{"compound": "WSe2 grown at 900 °C (anion share 0.5) with Ta at a doping level of 10^20.7 cm⁻³", "method": "VASP (PBEsol)", "remark": "an upper limit", "log10 of the compensating charge per cm³": 12}